## hydroxylated α-Al₂O₃ (0001) facet with bridge-bonded OH at a surface concentration of 15.3/nm², surface Al atom (bonded to 5 O, and to N of the adsorbate; 1.2 Å below the adsorbate-free surface's top heavy atom) beside the adsorbed product of the step OH* + aniline → NHPh* + H2O, areal coverage of 0.73 per square nanometer
r2SCAN+rVV10 results
remark: the product may have lower forms
minimum Al–O bond length: 1.89 angstrom
maximum Al–O bond length: 1.93 angstrom
r(Al_surf–N_ads): 2.10 angstrom